Formula  Symmetry  Case  Functional  Remark  Result
rutile GeO2  P42/mnm  Tc on Ge's site, in its lowest form at each charge  r2SCAN  the supercell may bias an open shell's anisotropy; not checked against measurements  minimum principal component of the elastic dipole tensor for q = 0 (positive = expansive) 6.5 eV; median of the three elastic dipole tensor eigenvalues for the defect with charge 0 (positive when the crystal tends to expand) 9.5 eV; largest principal value of the elastic dipole tensor in charge state 0 (positive for lattice expansion) 13.8 eV
MgO  -  Ti_Mg–N_O, charge -1, spin 1, about C2 symmetry, nucleus: O with 6 Mg at 2.06 to 2.14 Å, 4.71 Å from the atom with the most spin, mean of 2 alike  HSE06  -  ¹⁷O A-tensor eigenvalue of smallest magnitude -0.76 MHz; intermediate-magnitude principal value of the ¹⁷O hyperfine tensor -0.79 MHz; principal component of A(¹⁷O) with the largest absolute value -1.24 MHz; core spin-polarisation contribution to A_iso(¹⁷O) 0.03 MHz
amorphous InGaZnO_x (In/Ga/Zn molar ratio 3/2/1)  -  O atom (neighbours Ga at 1.83 Å (which has 5 O), In at 2.07 Å (5 O), In at 2.13 Å (6 O)), non-defective cell, melt-quench realization 7, spectrum broadened by 1 eV, photon energies calibrated using the experimental ZnO peak  r2SCAN with half a core hole  not checked against measurements; a learned potential made the glass  O K-edge absorption cross section at the 1st of 4 peaks 0.76 Mb; σ_abs at O K-edge peak 2 of 4 0.68 Mb; O K-edge XAS peak height (absolute cross section, 3rd of 4 peaks) 0.98 Mb; O K-edge XAS intensity at the top of peak 4 of 4 (as a cross section) 0.52 Mb
dissociation of aqueous [Sr(C2O4)(H2O)6] into H⁺ and [Sr(C2O4)(OH)(H2O)5]⁻  -  ligand, in any protonation state: oxalate  ωB97M-V/C-PCM//B3LYP-D4 with no outer waters and a literature proton hydration energy  the same calculation in ωB97M-V/SMD missed its lab check  acidity constant pK_a at 25 °C 16.6
the aqueous cleavage of the Si-Si bond of SiH3-SiH3 (a cluster model of silicon) by HF  -  6 further explicit waters, etchant at 1 mol/L, associative path  DLPNO-CCSD(T)/CBS//B3LYP-D4 plus ωB97M-V/SMD solvation  this method missed its lab check  ΔG(separated reactants → reactant complex) at 25 °C 32.5 kJ mol⁻¹; G(TS1) − G(separated reactants) for Si–F formation at 25 °C 95.7 kJ mol⁻¹; ΔG(INT) vs. separated reactants (adduct, 25 °C) 83.0 kJ mol⁻¹; second transition-state free energy at 25 °C for silicon–silicon bond cleavage with 2 hydrogen transfers, referenced to infinitely separated reactants 103.9 kJ mol⁻¹; Gibbs free energy change from the separated reactants to the product complex at 25 °C -55.7 kJ mol⁻¹
H interstitial near the Si(111) interface with SiO2  -  in a-SiO2, 2.0 Å from interface 1, bonded to 1 O when q = +1 and to 1 Si when q = -1, EF − E_VBM(Si) = 0, H2 molecular reference  HSE06  one site in one model; its rebonding leaves an atom further out short of a bond; the defect moves or rebonds away from this site; not checked against measurements  defect formation energy in charge state 0 1.15 eV
adsorbed SiH3I on Si-terminated Mo5Si3(110)  -  -  optB88-vdW//rev-vdW-DF2  the same calculation in rev-vdW-DF2 missed its lab check; some starts fell apart, so it may be short-lived  adsorption energy E_ads (negative = bound) -1.30 eV; formation energy relative to SiH4(g), HI(g) and H2(g) -1.97 eV
the reaction Al(CH3)3* → Al(CH3)2* + CH3* on Al/Co-terminated CoAl(110) precovered with 3.3 PF3 per nm²  -  0.91 nm² cell  harmonic transition-state theory on optB88-vdW//rev-vdW-DF2  the same calculation in rev-vdW-DF2 missed its lab check on clean surfaces' barriers; no saddle, as the path falls straight to the products; DFT didn't follow the whole path  common logarithm of the reaction probability per surface collision from the gas phase at 300 °C, layer blocking not included -1.8
Ir(CH2CHCH2)3(ads) → Ir(CH2CHCH2)2(CH2CHCH)(ads) + H(ads) on Ir(111) at a CH2CHCH2 precoverage of 3.1 nm⁻²  -  lateral cell area: 1.61 nm²  harmonic transition-state theory on rev-vdW-DF2  this method missed its lab check on clean surfaces' barriers; the barrier may be far too high, as the path may not begin at the reactant's lowest pose; may be too fast, as any rise to the separated fragments isn't counted  log10(kf/s⁻¹) at 200 °C 8.1; log10(kf/s⁻¹) at 300 °C 9.0; log10(kf/s⁻¹) at 400 °C 9.6
near-interface V_N–O defect in the Al2O3/Al0.25Ga0.75N(0001) stack  -  d = 1.5 Å into Al0.25Ga0.75N, interface 1: Ga-polar Al0.25Ga0.75N(0001)/Al2O3  HSE06  one site in one model  net spin magnetic moment in charge state 0 1 μB; d_min of the O atom (bond to Al, q = 0) 1.828 Å; IAO charge of the O atom, charge state 0 -0.77 e; highest Hirshfeld atomic spin density, on Ga, q = 0 0.27 μB
one adsorbed Mo atom on a (111)-oriented Au substrate compressed by 1.5% along both in-plane directions  -  -  r2SCAN+rVV10  this method missed its lab check on metal adatoms; the adatom is metastable, as it's lower once it enters or rearranges the surface  adsorption energy relative to the free atom (negative = bound) -2.474 eV
Mo(111) with adsorbed MoO2I  -  -  detailed balance with unit sticking on rev-vdW-DF2  this method missed its lab check on binding energies; a pose with a barely broken bond is lower; some starts fell apart, so it may be short-lived  common logarithm of the desorption rate coefficient k_des in s⁻¹ at 200 °C -55.5; common logarithm of the desorption rate coefficient k_des in s⁻¹ at 300 °C -42.5; common logarithm of the desorption rate coefficient k_des in s⁻¹ at 400 °C -33.4